First-principles data

compound & symmetry & functional & calculated energy gap [eV] \\
\hline
Cs$_2$SiZn & Cmcm & HSE06 & 1.0 \\